Computed values

non-crystalline HfO2 with 6.7 surface OH groups per square nanometer, reaction O-H* + CoCp2 → O-Co(C5H5)* + CpH (CoCp2 = bis(cyclopentadienyl)cobalt), 1.19 nm² periodic slab model by optB88-vdW//r2SCAN+rVV10 (remark: not checked against measurements; one patch of a glass that a learned potential made) => reaction energy from the separated reactants to the adsorbed products -0.59 eV